Calculated properties

[r²SCAN] K3P7 (potassium phosphide) in R3m, No. 160: ΔHf = -0.46 eV per atom